{"compound": "a-In–Ga–Zn–O with cation ratio In:Ga:Zn = 2:1:3", "system": "In atom (bonded to 5 O; to 6 O without the defect; 2.09 Å from the defect) at an O vacancy (charge +2; the missing O was bonded to 1 In, 1 Ga and 2 Zn; nearest metals Zn at 1.8 Å, In at 2.1 Å, Zn at 2.5 Å, Ga at 2.7 Å and Zn at 3.1 Å)", "method": "LAK on r2SCAN geometries", "remark": "such values missed their lab check, which had only other elements; a learned potential made the glass; includes a lasting rearrangement of the glass", "quadrupole coupling C_Q of ¹¹⁵In [MHz]": 86}
{"compound": "step Ru(CH3)Cl(CO)3* + H* → RuCl(CO)3* + CH4* on RuAl(100) with Al termination", "method": "RPBE//rev-vdW-DF2", "activation barrier from the separately adsorbed reactants [eV]": 1.17}
{"compound": "amorphous Ga-Zn oxide (Ga:Zn = 1:5)", "system": "Zn atom (bonded to 4 O; 2.73 Å from the defect) at an O vacancy holding one H (charge -1; as H on metal; the missing O was bonded to 1 Ga and 2 Zn; nearest metals Zn at 1.8 Å, Zn at 2.1 Å, Zn at 2.7 Å, Zn at 2.7 Å and Ga at 2.9 Å)", "method": "r2SCAN", "remark": "such values missed their lab check; a learned potential made the glass; metals trap two of the electrons, and in HSE06 such forms are almost never as stable as charge +1", "quadrupole coupling C_Q of ⁶⁷Zn [MHz]": 21.9, "field-gradient asymmetry η": 0.41}
{"compound": "threefold-coordinated Si with two O and one Si neighbours and an unpaired dangling bond, near the SiO2/Si(110) interface", "system": "1.4 Å into the amorphous SiO2 from interface 1, total charge 0, reaction: Si-H + H2O → Si-OH + H2", "method": "r2SCAN+rVV10", "remark": "one path at one site in one model; the products have a lower arrangement; not checked against measurements", "energy of the final state relative to the neutral passivated site alone and H2O in the gas [eV]": -0.71}
{"compound": "α-quartz SiO2", "space_group": "P3221", "system": "P on O's site, net spin 1 μB at charge +4 and 0 μB at charge +3, in a metastable form at charge +4", "method": "DD-r2SCAN", "remark": "it has rearranged away from the named sites; one charge is never the lowest (negative U); an unsure charge correction", "transition level above valence band (+4/+3) [eV]": 2.37, "transition level below conduction band (+4/+3) [eV]": 8.21}
{"compound": "CH3F adsorbed on bare W(110)", "system": "coverage 0.88 per nm², intact", "method": "vdW-DF2", "shortest bond from adsorbate F to surface W [Å]": 2.56}
{"compound": "solution-phase reaction C3H6O3 + [SiO2(OH)2]²⁻ → H2O + [SiO(C3H4O3)(OH)2]²⁻ (solvent: water)", "system": "ligand, in any protonation state: L-lactate", "method": "ωB97M-V/SMD//B3LYP-D4 with 12 explicit outer waters plus a DLPNO-CCSD(T) correction found without them", "remark": "not checked against measurements, and ωB97M-V/SMD's mean absolute error on binding constants is 1.8 log units", "log10 of the equilibrium constant at 25 °C": 7.1}
{"compound": "amorphous Ta2O5 film surface with an areal OH density of 4.7/nm²", "system": "reaction O-[C3H9Si]* + MoO2Cl2 → O-MoOCl2(O[C3H9Si])* at a full inhibitor layer of (dimethylamino)trimethylsilane (bound by SiMe3(NMe2) + H* → SiC3H9* + C2H7N; 3.9 per nm²), less one molecule per cell,, 1.27 nm² supercell", "method": "r2SCAN+rVV10", "remark": "not checked against measurements; one patch of a glass that a learned potential made; the slab has a lower form", "transition-state energy (relative to the separated reactants) [eV]": 1.20, "activation barrier (from the adsorbed state) [eV]": 2.01, "reaction energy (from the separated reactants to the adsorbed products) [eV]": -0.45}